{"compound": "HfMnCo4Al2", "space_group": "P4/mmm", "system": "double counting: fixed, bands: r2scan, kelvin: 600", "method": "r2SCAN+DMFT at 600 K with a fixed double counting", "sensitivity of the electrical resistivity to a factor-of-ten decrease in the assumed scattering rate [%]": 50}